First-principles data

Ru2SrGeAs(100) slab in I4mm, No. 107, 8.5 Å thick | PBEsol | vacuum work function: 4.03 eV
intermetallic HfNbMn2(110) slab in Fm-3m, No. 225, 8.7 Å thick | LDA | vacuum work function: 4.63 eV
Ta4Pt in I4/m, (100) surface, 3.5 Å film | r²SCAN+D3(BJ)+SOC | vacuum work function: 3.73 eV
intermetallic Mg3ZrPt2(110) slab in Pmc2_1, No. 26, 11.2 Å thick | HSE06 | vacuum work function: 3.87 eV
FeAl6Ge2 (iron aluminum germanide) in P-62m, No. 189, (10-10) face, 17.5 Å thick | WC | vacuum work function: 4.01 eV
L12 GaFe3(311) slab in Pm-3m, No. 221, 6.5 Å thick | r²SCAN+rVV10 | vacuum work function: 4.45 eV
intermetallic Ni3AuSn6(11-20) slab in R-3m, No. 166, 4.3 Å thick | r²SCAN+rVV10 | vacuum work function: 4.48 eV
TiSnSSe3, neutral Sn-on-Se antisite (site 4 of 6) in a sheet, 36-atom cell | HSE06 (remark: doubtful) | vacuum work function: 5.30 eV
ScZr5Zn4 in P4/mmm, (110) surface, 4.6 Å film | r²SCAN | vacuum work function: 3.70 eV
Y3PdCu2 in P4/mmm, (110) surface, 9.7 Å film | PBEsol | vacuum work function: 3.26 eV
WMo2AlN4 (tungsten molybdenum aluminum nitride) in P3m1, No. 156, (11-20) face, 4.4 Å thick | HSE06 | vacuum work function: 3.78 eV
VRh8 in I4/mmm, (110) surface, 11.3 Å film | WC | vacuum work function: 4.76 eV